First-principles data

r²SCAN gives an added F atom (bonded to 1 Ti at 2.03 Å and 2 Hf at 2.10 to 2.24 Å; 1.7 Å into the amorphous HfO2 from the electrode's outer plane) at interstitial F (1.7 Å into the amorphous HfO2 from the electrode's outer plane) in a stack of amorphous HfO2 between TiN(001) electrodes (remark: one small model of the interface; the stack has a lower, rebuilt form; includes a wider rearrangement of the stack; atoms move off their sites) a F Bader charge (ground state) of -0.79 e and a number of electrons gained by the core-ionized atom in bands within ~1 eV of EF of 0.00.